Crystal, Symmetry, System, Theory, Remark, Result
"initially bare Ru(10-10), after adsorbing 2.2 F per nm²", -, "reaction HF(g) → F(surface) + 1/2 H2(g), 0.92 nm² cell", RPBE//r2SCAN+rVV10, r2SCAN+rVV10 missed its lab check; not fully relaxed; r2SCAN+rVV10's magnetism here may be an artefact, mean reaction energy (from zero up to this coverage) -0.38 eV
bare (-111) surface of monoclinic ZrO2, -, "surface Zr atom (bonded to 5 O, and to O of the adsorbate; 1.1 Å below the adsorbate-free surface's top heavy atom) beside intact adsorbed CF3COOH, at a coverage of 0.75/nm²", HSE06 ΔSCF on r2SCAN+rVV10 geometries, "its lab check passed, but had no case like this; its calibration, in a metal, may not carry over; at best metastable, as a reacted form is lower; a bond of the surface opens; less sure for a transition metal in a compound", "core-level Zr 3d5/2 binding energy (from the vacuum level of the adsorbate-free surface, calibrated to one measured line) 186.71 eV"
CdTe (F-43m) with I on 3.12% of the Te sites (4.5×10²⁰ cm⁻³), -, "periodic array of neutral dopants, at the undoped r2SCAN+rVV10 lattice, no spin-orbit coupling", LAK on r2SCAN geometries, not checked against measurements, shift of the valence band edge on doping (aligned at the host's cores) -0.053 eV; spectral weight kept by the valence band edge 98 %; share of the valence band edge on I 0.7 %; shift of the conduction band edge on doping (aligned at the host's cores) -0.051 eV; spectral weight kept by the conduction band edge 100 %; share of the conduction band edge on I 1.0 %
CdTe (F-43m) with Na on 6.25% of the Cd sites (9.0×10²⁰ cm⁻³), -, "periodic array of neutral dopants, at the undoped r2SCAN+rVV10 lattice, no spin-orbit coupling", r2SCAN, not checked against measurements, Fermi level below the valence band edge (undoped host with as many holes in rigid bands) 0.198 eV; density of states at the Fermi level (undoped host with as many holes in rigid bands) 7.1e+21 per eV per cm³
Ga3AlP4, "P-43m, #215", "Cl substitutional on P, atomically ordered alloy, each species in equilibrium with its pure elemental phase", HSE06, not checked against measurements, formation energy with Fermi level in mid gap 1.19 eV; most stable charge with Fermi level in mid gap 2 e; formation energy with Fermi level at valence band top (charge +2) -1.10 eV; formation energy with Fermi level at valence band top (charge +1) 0.51 eV; formation energy with Fermi level at valence band top (charge 0) 2.17 eV
gaseous SeCl(SH), -, name: chloro(sulfanyl)selenium, G0W0@ωB97X-D3(BJ)//ωB97X-D3(BJ), not checked against measurements, "binding energy of occupied level 8 (counted from the highest, with levels of like energy grouped) 20.7 eV; binding energy of occupied level 9 (counted from the highest, with levels of like energy grouped) 24.1 eV; binding energy of occupied level 10 (counted from the highest, with levels of like energy grouped) 26.2 eV"
bare amorphous Al2O3, -, "etch step *OH + *OH → *O + H2O(g) (H2O forming from OH and a neighbouring OH; once the site has reacted with 2 HF), at a site with one O that starts bonded to H at 0.97, Al at 1.86 and Al at 1.87 Å, whose 0.97 Å bond breaks, 1.11 nm² cell", rev-vdW-DF2//r2SCAN+rVV10, not checked against measurements; one patch of a glass that a learned potential made; the initial surface may have a lower form, "reaction energy (to the separated products) 1.75 eV; reaction energy (to the adsorbed products, before desorption) 1.22 eV"
m-HfO2, -, "complex formed by the Cu interstitial and a Lu substitutional on Hf, ground-state configuration in each charge state", DD-r2SCAN, not checked against measurements, relaxation volume (charge 0) 11.1 Å³; slope of the formation energy with tensile biaxial strain in the (001) plane (charge 0) -202 meV/%; slope of the formation energy with tensile strain under uniaxial stress along [100] (charge 0) -74 meV/%